r²SCAN run on Pt2Al3 in P-3m1, free-standing 0.81 nm diameter [0001] nanowire, 17 atoms per repeat, as Al10Pt7, 300 K, current along the wire (remark: not checked against measurements) finished: ballistic conductance for a Fermi level shift of -0.2 eV = 3.95 G₀, ballistic conductance for a Fermi level shift of -0.1 eV = 3.09 G₀, ballistic conductance for a Fermi level shift of +0.1 eV = 5.96 G₀, ballistic conductance for a Fermi level shift of +0.2 eV = 6.33 G₀
HISS run on interstitial O atom near the interface of a SiO2 layer on Si(110), interface 1, 1.7 Å into the Si, coordinated by 2 Si in charge state 0 and 2 Si in charge state -2, Fermi level at the valence-band maximum of Si, relative to the O2 molecule (remark: one site in one model; its rebonding leaves an atom further out short of a bond; its depth differs with its charge; not checked against measurements) finished: formation energy of the defect with charge q = -1 = 0.90 eV, formation energy of the defect with charge q = -2 = 2.20 eV
HISS run on F-decorated V_N near the interface between Si3N4 and the polar GaN surfaces, GaN(0001)/a-Si3N4, Ga face, interface 1, distance 1.5 Å into a-Si3N4 (remark: one site in one model; a metastable level in HSE06; the defect moves or rebonds away from this site; the same calculation in HSE06 missed its lab check) finished: +2/+1 trap level above the GaN valence band edge = 2.57 eV, +1/0 trap level above the GaN valence band edge = 1.37 eV
r2SCAN ΔSCF on HSE06 geometries run on a-HfO2-coated a-InGa3Zn2O8, O atom (bonded to 3 Hf at 2.01 to 2.17 Å; 3.9 Å from the defect's centre; 3.0 Å into the amorphous HfO2 from the interface) at an O vacancy with added 2 F (charge 0; 0.3 Å into the amorphous HfO2 from the interface) in a stack (remark: atoms' shifts narrowly missed their lab check; one small model of the interface) finished: O 1s binding energy shift relative to the average inside the defect-free amorphous HfO2 = -0.15 eV
one-shot HSE06 on r2SCAN+rVV10 orbitals and geometries run on a free-standing (10-10) film of 6 cation layers cut from wurtzite (P63mc) GaN, 2×1 cell, bare, doped with 1 Y for Ga per 33 Å² cell, dopants in the outermost cation layer (remark: not checked against measurements; the k-mesh can miss a band edge) finished: ionization energy (IE) on the side nearer the dopant atoms = 4.22 eV, ionization energy at the surface far from the dopants = 6.51 eV, electron affinity (EA) at the face closest to the dopants = 1.65 eV, electron affinity χ on the far side of the film = 3.94 eV, calculated bandgap energy (counting any surface states) = 2.57 eV
PBEsol on HSE06 geometries run on SiO2 on polar-face GaN, Ga dangling bond (backed by three N) (charge 0; spin moment 1 μB; 0.7 Å into the GaN from the interface at the Ga face (0001) of GaN; nearest its centre are Ga at 0.0 Å, N at 2.0 Å and N at 2.0 Å) in a stack (remark: atoms' shifts narrowly missed their lab check; one small model of the interface) finished: defect-induced Ga 2p BE shift in the initial-state approximation (one atom, 0.0 Å from the defect center) = 0.34 eV, initial-state contribution to the defect-induced N 1s binding-energy shift ΔE_B, averaged over 2 atoms 2.0 Å from the defect center (algebraically lower of 2 distinct shifts at that distance) = 0.08 eV, change in N 1s binding energy on introducing the defect (initial-state model, single atom, higher in value of 2 kinds of site 2.0 Å from the defect centre) = 0.14 eV, defect-induced Ga 2p BE shift without final-state effects (mean of 5 atoms 3.1 Å from the defect center) = 0.02 eV, defect-induced O 1s BE shift in the initial-state approximation (one atom, 3.1 Å from the defect center) = 0.05 eV, initial-state contribution to the defect-induced Ga 2p binding-energy shift ΔE_B, averaged over 2 atoms 3.2 Å from the defect center (algebraically lower of 2 distinct shifts at that distance) = 0.02 eV
HSE06 (relaxed in HSE06) run on interstitial oxygen in amorphous indium zinc oxide (In:Zn = 1:3), at a site where it rests at charge 0 as a peroxide ion, with O bonded to Zn at 2.01 Å, Zn at 2.09 Å, In at 2.21 Å, and O bonded to Zn at 1.97 Å, In at 2.15 Å, Fermi level at the conduction band minimum, against ½O2 (remark: a learned potential made the glass; not checked against measurements, and a related check on crystals missed; one site in one model) finished: formation energy at charge 0 = 0.72 eV, formation energy at charge -1 = 0.74 eV, formation energy at charge -2 = -0.22 eV
a mean-field microkinetic model on r2SCAN+rVV10//rev-vdW-DF2 (worse than guessing on published processes) run on Ti(C6H6)2/purge/Si2H6/purge sequence for thermal ALD of TiSi2 on Si-terminated C49-TiSi2(021) (cell with a < c < b), doses: 10 Pa for 2 s then 100 Pa for 10 s, with 5 s purges (remark: this model missed its lab check; growth from the precursor alone may be false; the model has no sink for the precursor's carbon, so any that stays limits growth; no growth of TiSi2, with solid SiC favoured; that may be false, as this functional puts deposition too far uphill; the lack of growth may be false, as a ligand can't leave in the model) finished: net GPC (Si, 100 °C) = 0.00 atoms/nm², net GPC (Ti, 100 °C) = 0.00 atoms/nm², net GPC (Si, 200 °C) = 0.00 atoms/nm², net GPC (Ti, 200 °C) = 0.00 atoms/nm², net GPC (Si, 300 °C) = 0.00 atoms/nm², net GPC (Ti, 300 °C) = 0.00 atoms/nm²